Calculated properties

| compound | space group | system | method | remark | result |
|---|---|---|---|---|---|
| pristine (10-10)-oriented slab of wurtzite-phase ZnO | - | I atom (in H2ISi; bonded to Si, and to Zn of the surface) of reacted SiH2I2 (split into H2ISi (on O and Zn) and I (on Zn)), adsorbed at an areal density of 0.75/nm² | r²SCAN ΔSCF on r²SCAN+rVV10 geometries | not checked against measurements; other products may be lower | chemical shift ΔE<sub>b</sub> of the iodine 3d5/2 binding energy relative to iodine bonded to silicon in SiH<sub>2</sub>I<sub>2</sub> vapour -0.81 eV; initial-state contribution to the I 3d5/2 core-level shift relative to I bonded to Si in gas-phase SiH<sub>2</sub>I<sub>2</sub> 0.60 eV; I 3d5/2 BE shift due to final-state effects, referenced to I bound to Si in SiH<sub>2</sub>I<sub>2</sub> vapor -1.41 eV |
| monolayer of MoS2, then modified (S replaced by 2 O: 5.7 per nm²) | - | recoil ejection of Mo from the surface, Mo given momentum along the outward surface normal, 3 Mo-S and 3 Mo-O bonds to the rest of the surface, Δz = 3.67 Å below the highest atom, 1.40 nm² cell, 0 K | r²SCAN+rVV10 on r²SCAN geometries | not checked against measurements | unrelaxed binding energy of Mo (cost of removal as a neutral atom, all atoms fixed) 13.50 eV |
| cubic zinc-blende AlN with 8.33% of the cations substituted by Sr and 8.33% by Hf | - | zero pressure, one Al<sub>40</sub>Sr<sub>4</sub>Hf<sub>4</sub>N<sub>48</sub> SQS | DFT (LDA) | not checked against measurements | lattice parameter a 4.471 Å |
| amorphous HfO2 with 6.7 OH per nm² | - | Cl atom (bonded to In; accepting an H bond from O; one of 2 alike) of intact adsorbed InCl3, coverage 0.84 per nm² | r²SCAN ΔSCF on r²SCAN+rVV10 geometries | its lab check passed, but had no case like this; one small patch, and a learned potential made the glass | Cl 2p3/2 binding energy (referenced to the vacuum level of the adsorbate-free surface, calibrated to one measured line) 203.18 eV |
| clean Co(0001) surface | - | band of the Mo-Cl stretch of Cl bonded to Mo (one mode per cell) at the reacting site after the step MoO2Cl2 → MoO2Cl* + Cl*, A<sub>cell</sub> = 0.8 nm² | r²SCAN+rVV10 | not checked against measurements; the product may have lower forms | IR intensity per cell with the field normal to the surface 30 km/mol |
| surface reaction CH<sub>3</sub>OH* → CH<sub>3</sub>O* + H* over Ir(111) at a Me-amd coverage of 2.5 per nm² | - | 1.61 nm² cell, Me-amd: N,N'-dimethylacetamidinate | RPBE//rev-vdW-DF2 | not checked against measurements | reaction energy at infinite separation of the adsorbed species 0.70 eV |
| MoF6 adsorbed on hydroxylated bixbyite In2O3(111), with 3.4 bridging OH per nm² | - | coverage 0.56 per nm², reacted: split into MoOF5 (with O from the surface, on In) and F (on In), 1 Mo-F bond opened | HSE06-D3//r²SCAN+rVV10 | not checked against measurements; other products may be lower | reaction energy for chemisorption from the gas, with reaction at the surface (negative = exothermic) -3.31 eV |
| F-43m InSb host with calcium incorporated at 3.12% of the indium lattice positions (4.5×10²⁰ cm⁻³) | - | periodic dopant array, charge state q = 0, cell fixed to the undoped r2SCAN+rVV10 lattice, no SOC | DFT-r2SCAN | not checked against measurements | doping-induced valence band edge shift (aligned at the host cores) 0.018 eV; spectral weight P<sub>Km</sub>(k) of the valence band edge state 97 %; projection of the VBM state onto Ca 1.4 %; E<sub>C</sub>(doped) − E<sub>C</sub>(undoped) with the host cores aligned 0.100 eV; remaining spectral weight at the bottom of the conduction band 90 %; Ca share of the CB edge 0.1 % |
| C-type Y<sub>2</sub>O<sub>3</sub> | - | Bi<sub>Y</sub> defect, Y site with O coordination number 6 and average bond distance 2.28 Å, supercell moment 0 μB for charge +2, 1 μB for charge +1 | DFT-r2SCAN | one charge is never the lowest (negative U) | mass-weighted structural difference ΔQ = (Σ m<sub>i</sub> ΔR_i²)^½ between charge states +2 and +1 1.62 amu^½ Å; peak atomic displacement for the +2/+1 charge-state pair 0.14 Å |
| gaseous AsMe2(OtBu) | - | name: (tert-butoxy)dimethylarsine | ωB97X-D3(BJ) | - | Hirshfeld partial charge on arsenic 0.26 e; charge per CH3 ligand (Hirshfeld) -0.04 e; q<sub>Hirshfeld</sub>(OtBu) -0.17 e |
| Sn in place of one Ti atom 0.2 Å below the Si/Ti-terminated Ti5Si3(0001) surface | - | - | rev-vdW-DF2 | - | perpendicular height of tin measured from the outermost atoms of the clean surface 0.02 Å; Sn displacement from the ideal lattice site 0.30 Å; shortest Sn–Si distance 2.78 Å; shortest Sn–Ti distance 2.90 Å; AIM atomic charge q_Sn -0.29 e; largest shift in a host atom's position 0.35 Å |
| rutile GeO<sub>2</sub> | P4<sub>2</sub>/mnm | (As<sub>Ge</sub>–Si<sub>Ge</sub>) defect complex, charge state -1 | DFT-r2SCAN | - | q<sub>Bader</sub>(O) averaged over 2 atoms 1.2 Å from the defect center -1.40 e; q<sub>Bader</sub>(O) averaged over 2 atoms 2.3 Å from the defect center -1.38 e; q<sub>Bader</sub>(O) averaged over 2 atoms 2.5 Å from the defect center -1.25 e; q<sub>Bader</sub>(O) averaged over 2 atoms 3.0 Å from the defect center -1.41 e; q<sub>Bader</sub>(O) averaged over 2 atoms 3.3 Å from the defect center -1.27 e; q<sub>Bader</sub>(O) averaged over 2 atoms 3.6 Å from the defect center -1.29 e |